| Formula | Symmetry | Theory | E_form [eV/atom] |
|---|---|---|---|
| GaSi₃N₅ | P2₁ | r2SCAN | -1.00 |